C10H12Ag2N2O6S8 in P21/c
functional: r²SCAN+rVV10
mean Bader basin volume V_Bader of Ag: 20.1 Å³
mean Bader basin volume V_Bader of C: 10.1 Å³
mean Bader basin volume V_Bader of O: 14.0 Å³
mean Bader basin volume V_Bader of N: 5.5 Å³
mean Bader basin volume V_Bader of H: 5.9 Å³
mean Bader basin volume V_Bader of S: 23.7 Å³

NaAgBiCl6 in C2/c
functional: r²SCAN+rVV10
mean Bader basin volume V_Bader of Na: 9.5 Å³
mean Bader basin volume V_Bader of Ag: 16.5 Å³
mean Bader basin volume V_Bader of Bi: 20.3 Å³
mean Bader basin volume V_Bader of Cl: 31.7 Å³

Ca3Pt6SiB2 in R-3m
functional: r²SCAN
mean Bader basin volume V_Bader of Ca: 12.6 Å³
mean Bader basin volume V_Bader of Pt: 20.9 Å³
mean Bader basin volume V_Bader of Si: 16.2 Å³
mean Bader basin volume V_Bader of B: 6.5 Å³

Sr3Au2In4 in C2/m
functional: r²SCAN
mean Bader basin volume V_Bader of Sr: 20.1 Å³
mean Bader basin volume V_Bader of Au: 34.2 Å³
mean Bader basin volume V_Bader of In: 30.9 Å³

Sc2Zn3Ga3 in Pmmm
functional: r²SCAN
mean Bader basin volume V_Bader of Sc: 11.2 Å³
mean Bader basin volume V_Bader of Zn: 17.0 Å³
mean Bader basin volume V_Bader of Ga: 19.5 Å³

La4AgGa in P4/mcc
functional: r²SCAN
mean Bader basin volume V_Bader of La: 31.3 Å³
mean Bader basin volume V_Bader of Ag: 27.7 Å³
mean Bader basin volume V_Bader of Ga: 26.7 Å³

Ba2Zn3Ga in Cm
functional: r²SCAN
mean Bader basin volume V_Bader of Ba: 30.6 Å³
mean Bader basin volume V_Bader of Zn: 26.4 Å³
mean Bader basin volume V_Bader of Ga: 28.8 Å³

TaS4 in C2/c
functional: r²SCAN+rVV10
mean Bader basin volume V_Bader of Ta: 12.2 Å³
mean Bader basin volume V_Bader of S: 24.9 Å³

K2BiHCl6 in P1
functional: r²SCAN+rVV10
mean Bader basin volume V_Bader of K: 21.4 Å³
mean Bader basin volume V_Bader of Bi: 21.3 Å³
mean Bader basin volume V_Bader of H: 2.6 Å³
mean Bader basin volume V_Bader of Cl: 34.3 Å³

Nb5WMn4 in P4/mmm
functional: r²SCAN
mean Bader basin volume V_Bader of Nb: 14.3 Å³
mean Bader basin volume V_Bader of W: 18.5 Å³
mean Bader basin volume V_Bader of Mn: 14.5 Å³

Na(NH3)2NH2 in C2221
functional: r²SCAN+rVV10
mean Bader basin volume V_Bader of Na: 9.0 Å³
mean Bader basin volume V_Bader of N: 18.2 Å³
mean Bader basin volume V_Bader of H: 3.8 Å³

Ir2FeAl in Fm-3m
functional: r²SCAN
mean Bader basin volume V_Bader of Ir: 20.3 Å³
mean Bader basin volume V_Bader of Fe: 9.1 Å³
mean Bader basin volume V_Bader of Al: 4.4 Å³

Ba3Pt4As4 in Immm
functional: r²SCAN
mean Bader basin volume V_Bader of Ba: 25.2 Å³
mean Bader basin volume V_Bader of Pt: 25.2 Å³
mean Bader basin volume V_Bader of As: 21.7 Å³

EuPd2P2 in I4/mmm
functional: r²SCAN
mean Bader basin volume V_Bader of Eu: 17.7 Å³
mean Bader basin volume V_Bader of Pd: 17.0 Å³
mean Bader basin volume V_Bader of P: 17.0 Å³

GdAlO3 (gadolinium orthoaluminate) in R-3c
functional: r²SCAN
mean Bader basin volume V_Bader of Gd: 13.6 Å³
mean Bader basin volume V_Bader of Al: 3.0 Å³
mean Bader basin volume V_Bader of O: 11.6 Å³

AlGe in Imm2
functional: r²SCAN
mean Bader basin volume V_Bader of Al: 9.6 Å³
mean Bader basin volume V_Bader of Ge: 33.7 Å³

SrAu2Si2 in I4/mmm
functional: r²SCAN
mean Bader basin volume V_Bader of Sr: 17.6 Å³
mean Bader basin volume V_Bader of Au: 23.4 Å³
mean Bader basin volume V_Bader of Si: 17.4 Å³

C26H31N3O6 in P1
functional: r²SCAN+rVV10
mean Bader basin volume V_Bader of C: 9.1 Å³
mean Bader basin volume V_Bader of H: 6.5 Å³
mean Bader basin volume V_Bader of O: 16.6 Å³
mean Bader basin volume V_Bader of N: 10.3 Å³

ordered Mg0.2Zn0.8Te in P3m1
functional: r²SCAN+rVV10
mean Bader basin volume V_Bader of Mg: 7.3 Å³
mean Bader basin volume V_Bader of Zn: 17.0 Å³
mean Bader basin volume V_Bader of Te: 43.2 Å³

CsRb2I3 in P-3m1
functional: r²SCAN+rVV10
mean Bader basin volume V_Bader of Cs: 42.0 Å³
mean Bader basin volume V_Bader of Rb: 31.1 Å³
mean Bader basin volume V_Bader of I: 64.4 Å³

Ca3Mn2WO9 in P21/c
functional: r²SCAN+U
mean Bader basin volume V_Bader of Ca: 11.3 Å³
mean Bader basin volume V_Bader of Mn: 7.8 Å³
mean Bader basin volume V_Bader of W: 8.4 Å³
mean Bader basin volume V_Bader of O: 12.7 Å³

La2Ag4ZnAl3 in P-4m2
functional: r²SCAN
mean Bader basin volume V_Bader of La: 23.6 Å³
mean Bader basin volume V_Bader of Ag: 26.9 Å³
mean Bader basin volume V_Bader of Zn: 17.2 Å³
mean Bader basin volume V_Bader of Al: 13.7 Å³

TaAgAl2 in P4/mmm
functional: r²SCAN
mean Bader basin volume V_Bader of Ta: 20.1 Å³
mean Bader basin volume V_Bader of Ag: 20.5 Å³
mean Bader basin volume V_Bader of Al: 11.8 Å³

Rb3V2Cl2F5 in I4/mmm
functional: r²SCAN+U
mean Bader basin volume V_Bader of Rb: 23.3 Å³
mean Bader basin volume V_Bader of V: 10.8 Å³
mean Bader basin volume V_Bader of Cl: 31.3 Å³
mean Bader basin volume V_Bader of F: 14.1 Å³

CrTiWO6 in P42nm
functional: r²SCAN+U
mean Bader basin volume V_Bader of Cr: 7.7 Å³
mean Bader basin volume V_Bader of Ti: 6.9 Å³
mean Bader basin volume V_Bader of W: 9.7 Å³
mean Bader basin volume V_Bader of O: 11.9 Å³

RbKGeSe3 in P-1
functional: r²SCAN+rVV10
mean Bader basin volume V_Bader of Rb: 29.5 Å³
mean Bader basin volume V_Bader of K: 22.5 Å³
mean Bader basin volume V_Bader of Ge: 16.0 Å³
mean Bader basin volume V_Bader of Se: 41.8 Å³

PdIn2 in Fddd
functional: r²SCAN
mean Bader basin volume V_Bader of Pd: 19.3 Å³
mean Bader basin volume V_Bader of In: 21.1 Å³

MgPd6In5 in Cmmm
functional: r²SCAN
mean Bader basin volume V_Bader of Mg: 5.7 Å³
mean Bader basin volume V_Bader of Pd: 19.6 Å³
mean Bader basin volume V_Bader of In: 16.5 Å³

C12H8Br2N2O2Ru in Pc
functional: r²SCAN+rVV10
mean Bader basin volume V_Bader of N: 12.1 Å³
mean Bader basin volume V_Bader of H: 6.2 Å³
mean Bader basin volume V_Bader of Ru: 13.2 Å³
mean Bader basin volume V_Bader of C: 10.6 Å³
mean Bader basin volume V_Bader of O: 20.6 Å³
mean Bader basin volume V_Bader of Br: 39.1 Å³

Ca3NBr3 in P21/m
functional: r²SCAN+rVV10
mean Bader basin volume V_Bader of Ca: 13.3 Å³
mean Bader basin volume V_Bader of N: 22.6 Å³
mean Bader basin volume V_Bader of Br: 35.8 Å³

Cu3GaS4 in I-42m
functional: r²SCAN
mean Bader basin volume V_Bader of Cu: 13.0 Å³
mean Bader basin volume V_Bader of Ga: 12.4 Å³
mean Bader basin volume V_Bader of S: 23.0 Å³

Na2CrSiO4(CO3) in P21/m
functional: r²SCAN+U
mean Bader basin volume V_Bader of Na: 8.4 Å³
mean Bader basin volume V_Bader of Cr: 7.0 Å³
mean Bader basin volume V_Bader of Si: 2.8 Å³
mean Bader basin volume V_Bader of C: 3.4 Å³
mean Bader basin volume V_Bader of O: 16.0 Å³